DFT results

amorphous HfO₂ with 6.7×10¹⁴ OH/cm², reaction [C4H9S]* + ZrCl4 → Cl* + [C4H9S]ZrCl3 at a full inhibitor layer of butanethiol (bound by BuSH + OH* → C4H9S* + H2O; 3.3 per nm²), less one molecule per cell,, cell footprint 1.19 nm², gas pressure set to 10 Pa
functional: transition-state theory on optB88-vdW//r²SCAN+rVV10
remark: not checked against measurements; from a constrained structure, not a true saddle; one patch of a glass that a learned potential made; the separated products may be too high; with estimated vibrations
common logarithm of the net per-site reaction rate in s⁻¹ at 150 °C, competition from other reactions ignored: -6.2
common logarithm of the net per-site reaction rate in s⁻¹ at 250 °C, competition from other reactions ignored: -0.9
common logarithm of the net per-site reaction rate in s⁻¹ at 350 °C, competition from other reactions ignored: 1.6

clean (110) facet of W, reaction [C2H3O2]* + Hf(MeCp)2Me2 → Me* + [C2H3O2]Hf(MeCp)2Me* (Hf(MeCp)2Me2 = dimethylbis(methylcyclopentadienyl)hafnium) at a full inhibitor layer of acetic acid (bound by AcOH → C2H3O2* + ½ H2; 7.4 per nm²), cell footprint 1.48 nm², gas pressure set to 10 Pa
functional: transition-state theory on rev-vdW-DF2//r²SCAN+rVV10
remark: not checked against measurements; from a constrained structure, not a true saddle; its electronic state is in doubt; the final products' energy is unknown; with estimated vibrations
common logarithm of the net per-site reaction rate in s⁻¹ at 150 °C, competition from other reactions ignored: -81.4
common logarithm of the net per-site reaction rate in s⁻¹ at 250 °C, competition from other reactions ignored: -66.4
common logarithm of the net per-site reaction rate in s⁻¹ at 350 °C, competition from other reactions ignored: -56.3